Simulation summary

Q: What does PET-OMat-S (machine-learned potential) give for TaMoN (space group P4/nmm)?
A: The elastic constant C44 is 128.5 GPa, the Poisson's ratio (Hill average) is 0.277, the longitudinal speed of sound in a polycrystal is 6.316 km/s, the transverse speed of sound in a polycrystal is 3.506 km/s and the elastic Debye temperature is 500.6 K.

Task: estimate the WC result for LuVAsO (space group Pmma).
Answer: net moment 0.0 μB per atom

Task: estimate the HSE result for WAs2 (space group Cmc21).
Answer: density of states within about 0.2 eV of the Fermi level 0.118 states/eV per atom

Task: estimate the GGA-PBEsol result for BiU<sub>2</sub>N<sub>2</sub> (space group I4/mmm) (+1.6% isotropic strain within the (001) plane).
Answer: strain normal to the (001) plane -1.591 %

Task: estimate the rev-vdW-DF2 result for HfSnS2Te2 (space group Imma) (-1.2% biaxial strain in the (001) plane).
Answer: volume 28 Å³ per atom

Task: estimate the PET-OMat-S+D3(BJ) (machine-learned potential) result for Zn<sub>4</sub>CdMgTe<sub>6</sub> (space group P3m1).
Answer: volume 30 Å³ per atom

Task: estimate the OFR2 result for MoPbF<sub>6</sub> (space group I4/m).
Answer: density of states within about 0.2 eV of the Fermi level 0.867 states/eV per atom, spin polarisation near the Fermi level 100 % and largest spin moment on one atom 1.698 μB

Task: estimate the MACE-MPA-0 (machine-learned potential) result for Pd<sub>2</sub>CoTi<sub>3</sub>Ge<sub>3</sub> (space group Amm2).
Answer: volume 15 Å³ per atom